formula, space group, case, theory, remark, result
WFeB, "Pnma, no. 62", single manganese impurity atom, r2SCAN meta-GGA, it replaces Fe, enthalpy of dissolution per solute atom at saturation 0.08 eV; solute relaxation volume 0.4 Å³ per solute atom; magnetic moment of the solute atom 1.9 μ_B
LaIr3Si7, "R-3c, no. 167", "(10-11)-oriented surface, terminated by Si over IrSi, from the bulk band edges", r2SCAN meta-GGA, -, ionization energy 4.32 eV